First-principles data

monoclinic NbAsP (Cm) by PBEsol => mean distance from As to its 6 nearest neighbours 2.672 Å, mean distance from P to its 6 nearest neighbours 2.644 Å